Calculated properties

We ran r²SCAN+rVV10 on the reaction Ga(CH3)3(g) → Ga(CH3)2* + CH3* (dissociative adsorption; Ga(CH3)2 goes to the N atom and CH3 to the Al atom) at two bonded surface atoms (bare Al and bare N) on clean AlN(10-10) (1.23 nm² cell) and found that its length of the new Ga-N bond in the product is 1.92 Å and its length of the new C-Al bond in the product is 2.00 Å.